Calculated properties

We ran PBEsol on a (112̄0)-oriented film of ordered Mg₀.₅Zn₀.₅Se (thickness ~10 Å, O replacing the outermost Se atoms) and found that its calculated direct gap Eg,dir is 1.747 eV.
When the (100) facet of InGa₂As₃ [I4̄m2] (10.4 Å thin film) is calculated with RPBE, the ionization potential is 4.65 eV.